Computed values

| formula | symmetry | system | method | remark | result |
|---|---|---|---|---|---|
| ordered Hf0.5Zr0.5O2 | Cmmm, no. 65 | Mn replacing Zr, using elemental reference phases for the atomic chemical potentials | HSE06 hybrid DFT | a hybrid suits this metal reservoir poorly; not checked against measurements | defect formation energy of the -1 charge state for E_F at the valence band edge 8.03 eV; defect formation energy of the -2 charge state for E_F at the valence band edge 10.73 eV |
| hydrogen-terminated silicon (111) surface with one H on each topmost atom | - | one impact of a neutral 25 eV Ar atom, normal incidence, aimed 0.1 Å from the highest Si atom, on a line passing 0.10 Å from an H 1.5 Å above the top and 0.10 Å from an Si at the top, slab at 0 K, at the moment of greatest force on the projectile | r²SCAN molecular dynamics | one trajectory, not a mean | force F exerted on the projectile 17.6 eV/Å; projectile distance to the closest hydrogen atom 1.27 Å; depth of the incident particle beneath the highest host atom (negative when above) -2.24 Å; projectile's kinetic energy 15.29 eV |
| bare Ru(0001) | - | band of the C-C stretch of CH3 bonded to C (mixed with the rock of CH3 bonded to C; symmetric N-C stretch of CH bonded to two C and N; the 2nd highest in wavenumber of 4 such; one mode per cell) at the reacting site after the step SiH3(NiPr2) → SiH3* + NiPr2*, 1.0 nm² cell | DFT (PBEsol) | not checked against measurements; the product may have lower forms | I_IR per cell (E ⊥ surface) 1.1 km/mol |
| w-AlN:(Zn,O) with Zn substituting 4.17% of cations and O substituting 4.17% of anions | - | fully relaxed, one Al46Zn2N46O2 SQS, uniform switching through the layered hexagonal (P6_3/mmc) structure | r2SCAN meta-GGA | not checked against measurements | polarisation switching barrier 233.8 meV per formula unit; energy difference between the reversed and initial states at fixed dopant positions -0.7 meV per formula unit |
| m-zirconia | - | Ir replacing Zr, net spin moment: 3 μB for charge +2, 2 μB for charge +1 | HISS | the spin is unsure; the host also self-traps holes; such values missed their lab check | vertical emission energy for radiative hole capture at charge state +1 0.44 eV; vertical valence-band-to-defect transition energy, initial charge +2 2.29 eV |
| the reaction Ir(CH2CHCH2)3* + O* → Ir(CH2CHCH2)2(CH2CHCH)* + OH* on Ir(111) precovered with 5.0 O per nm² | - | 1.61 nm² cell | rev-vdW-DF2 | this method missed its lab check on clean surfaces' barriers; the barrier may be too high, as the path starts above the reactants' lowest state; the clean surface's cell may differ in width; it binds differently on the clean surface | ΔΔE_TS (covered − clean, each vs. gas phase) 0.63 eV |
| Ga-Zn-O in the amorphous phase (Ga:Zn at. ratio 1:2) | - | O atom (neighbours Zn at 1.90 Å (which has 4 O), Zn at 1.98 Å (4 O), Zn at 1.98 Å (4 O), Zn at 2.03 Å (4 O)), no defects, quench #4, broadening = 1 eV, energy calibrated to expt. ZnO peak | LAK with a full core hole on r²SCAN geometries | such values missed their lab check; a learned potential made the glass | oxygen K-edge XAS onset (0.25 Mb cross-section threshold) 532.19 eV; intensity-weighted mean energy of the O K-edge absorption (528–548 eV) 538.41 eV; O K-edge XAS peak position (1st of 3 peaks) 534.9 eV; E_peak (O K-edge XAS, 2nd of 3 peaks) 542.5 eV; O K-edge absorption peak energy (3rd of 3 peaks) 545.7 eV |
| interstitial H near the interface of Si2N2O on Si(001) | - | 0.5 Å into the Si from interface 1, bonded to 1 Si at charge +1, bonded to 1 Si at charge -1 | HSE06 hybrid DFT | one site in one model; this method missed its lab check | isotropic Si-29 hyperfine coupling constant of the atom with the largest spin density, charge state 0 -305.8 MHz |
| low quartz (silica) | - | pair made of S replacing O and C replacing O, charge +1, spin 1/2, about C1 symmetry, nucleus: O with 2 Si at 1.58 to 1.63 Å, 3.98 Å from the atom with the most spin | HSE06 hybrid DFT | - | principal component of A(¹⁷O) with the smallest absolute value -2.79 MHz; ¹⁷O HFC principal value A_ii (second largest in magnitude) -2.87 MHz; ¹⁷O A-tensor eigenvalue of largest magnitude -9.21 MHz; core-polarization contribution to the ¹⁷O isotropic hyperfine coupling constant 1.54 MHz |
| an adatom of Au on free-standing monolayer WS2 (2H) under 2% biaxial tension | - | - | dielectric-dependent range-separated hybrid r²SCAN | such values missed their lab check | (+1/0) level relative to the valence band maximum 0.66 eV; (+1/0) level's depth below the conduction band minimum 1.76 eV; position of the +1/0 defect transition level relative to E_vac -5.66 eV |
| HfF4(-111) | - | reaction Hf* + 4 F* + 2 Hhfac(g) → Hf vacancy + HfF2(hfac)2(g) + 2 HF(g) at a top Hf atom (originally bonded to 6 F), simulation cell with a 1.78 nm² cross-section parallel to the surface | rev-vdW-DF2//r²SCAN+rVV10 | r2SCAN+rVV10 missed its lab check on which materials etch | overall reaction energy, normalized per atom removed 2.05 eV |
| wurtzite aluminum nitride | - | pair made of an Al-site vacancy and Zn replacing Al, spin magnetic moments of 2 and 1 μB in charge states -2 and -3, respectively, metastable in charge state -3 | r2SCAN meta-GGA | the pair isn't bound at some charges; such values missed their lab check | free-to-bound emission linewidth at 0 K (electron capture in charge state -2) 0.51 eV; FWHM at 0 K of the luminescence from hole capture by a centre of charge -3 0.43 eV |
| clean, distorted cubic TaN(100) surface | - | surface Ta atom (bonded to 4 N, and to O of the adsorbate; 0.1 Å below the adsorbate-free surface's top heavy atom) beside adsorbed atomic O, surface concentration Γ = 0.65 nm⁻² | r²SCAN ΔSCF on r²SCAN+rVV10 geometries | its lab check passed, but had no case like this; the thin slab distorts; the surface is metastable, as it has a lower form; a lower magnetic state wasn't used; the slab is probably too thin, so it may be 0.4 eV off; its calibration, in a metal, may not carry over; a bond of the surface opens | Ta 4f7/2 BE (vs. E_F, one-point calibration to experiment) 24.19 eV |
| bare (10-10) surface of GaN | - | ordered monolayer of the amine C18H39N (R-NH2 → RNH2*, R = octadecyl), 2.43 molecules/nm², 2 per cell | rev-vdW-DF2 | not checked against measurements; protons moved, so the layer isn't quite the equation's product | average reaction energy per adsorbate (uncoated surface and gas as reference, negative = favourable) -3.38 eV; ΔE_rxn per unit area (vs uncoated surface + gas, negative if exothermic) -8.2 eV/nm² |
| amorphous Ga-Zn oxide (Ga:Zn = 5:1) | - | O atom (bonded to 2 Ga and 1 Zn at 1.81 to 2.02 Å), defect-free, quenched sample 3 | r2SCAN meta-GGA | such values missed their lab check; a learned potential made the glass | NQCC C_Q for ¹⁷O 4.06 MHz; quadrupole asymmetry parameter η 0.81 |
| Cd-doped InAlP2 (P-4m2, 6.25% of Al sites substituted, 6.8×10²⁰ cm⁻³) | - | ordered alloy supercell, periodic charge-neutral doping, pristine r2SCAN lattice constants, SOC not included | HSE06 on r²SCAN geometries | not checked against measurements | host-core-aligned shift of the valence band maximum (VBM) with doping 0.106 eV; retained spectral weight at the valence band maximum (VBM) 94 %; Cd share of the VB edge 1.8 %; change in CBM energy due to doping, with the host atom cores as reference 0.065 eV; conduction-band-edge spectral weight after doping 97 %; proportion of the CBM wavefunction residing on Cd 1.0 % |
| amorphous In-Ga-Zn oxide (In:Ga:Zn = 1:1:4) | - | Ga atom (bonded to 4 O; 3.97 Å from the defect) at interstitial H (charge -1; as H on metal; nearest metals Zn at 1.6 Å, Zn at 1.7 Å, In at 2.9 Å, In at 2.9 Å and Zn at 3.0 Å) | r2SCAN meta-GGA | not checked against measurements; a learned potential made the glass; usually not the lowest form at this charge; without the cell's charged background, about 0.2 eV higher per unit of positive charge; with the core hole its sign may differ | initial-state Ga 1s core-level shift (CLS) from the mean Ga binding energy in the defect-free film 0.21 eV; initial-state ΔBE(Ga 1s) vs. the same atom without the defect 0.07 eV |
| β-Si3N4 | P63/m | Mg on Si's site next to Ti on Si's site, charge -1, spin 1/2, about C1 symmetry, nucleus: Ti with 4 N at 1.77 to 1.91 Å, part of the defect, 4.59 Å from the atom with the most spin | PBEsol on HSE06 geometries | transition-metal guests' couplings missed their lab check | isotropic part of the ⁴⁷Ti hyperfine tensor 0.19 MHz; dipolar hyperfine constant T for ⁴⁷Ti (A∥ = a_iso + 2T) -0.02 MHz |
| zinc-blende gallium arsenide | - | pair made of S replacing As and Cu replacing Ga, defect charge of -1 | r2SCAN meta-GGA | such values missed their lab check, which had only other elements; one k-point can split like atoms by about 0.3 eV | Ga 2p binding-energy shift from the defect-free crystal in the initial-state approximation (average of 3 atoms 3.0 Å from the defect center) 0.22 eV; Ga 2p binding-energy shift from the defect-free crystal in the initial-state approximation (average of 6 atoms 4.2 Å from the defect center) -0.38 eV |
| aqueous cleavage of the Zn-O bond of Zn(OH)(H2O)2-OZn(OH)(H2O)2 (a cluster model of an oxide of In, Ga, Zn or Sn, such as IGZO or ITO) by water (helped by NH3) | - | with 3 extra water molecules treated explicitly, 1 mol L⁻¹ etchant, via hydrolysis | LC-ωPBE-D3(BJ)/SMD//B3LYP-D4 | this method missed its lab check; the metal has fewer neighbors than in many solids, so may react far more easily than its film; the metal may hold too few waters; ωB97M-V's barriers on metals are below measured ones; forms with a further bridge, which can be much lower, were left out | log10 of the reaction rate per bond in 1/s from the Eyring equation at 25 °C with 1 M etchant 1.4 |
| gas-phase dissociative electron attachment e⁻ + Cu(acac)(PMe3) → Cu(PMe3) + acac⁻ | - | acac: acetylacetonato | r²SCAN-D4//ωB97X-D3(BJ) | not checked against measurements | 0 K thermochemical limit for the reaction 1.70 eV |
| saddle point for H migration into the Mo(111) surface | - | θ_H = 9.7 nm⁻² (5 atoms/cell), least-bound adatom between its lowest on-surface minimum and its lowest subsurface minimum at depth ≤ 2.15 Å, rest of the adlayer still adsorbed | rev-vdW-DF2 | - | wavenumber ν̃ of the lower of two localised H modes across the path in a static lattice 1290 1/cm; H local vibrational mode (LVM) frequency, higher of two normal to the migration path, host frozen 1869 1/cm |
| diamond-cubic germanium | Fd-3m, no. 227 | pair made of S at a substitutional site and C at a substitutional site, at the measured lattice, charge +1, spin 1/2, about C3v symmetry, nucleus: C with 3 Ge at 1.99 to 2.00 Å, part of the defect and with the most spin | PBEsol on HSE06 geometries | - | isotropic ¹³C hyperfine coupling constant 45.5 MHz; dipolar ¹³C hyperfine coupling constant T (A∥ = a_iso + 2T) 30.8 MHz; net spin within the atom's Voronoi cell 0.359 electrons |
| amorphous In-Ga-Zn oxide (In:Ga:Zn = 2:1:3) | - | O atom (bonded to 2 In and 2 Zn; 3.93 Å from the defect) at interstitial H (charge +1; as a hydroxyl; nearest metals Zn at 2.4 Å, In at 2.7 Å, In at 2.7 Å, Zn at 2.9 Å and Zn at 3.0 Å) | LAK on r²SCAN geometries | such values missed their lab check; a learned potential made the glass | NQCC C_Q for ¹⁷O -1.76 MHz |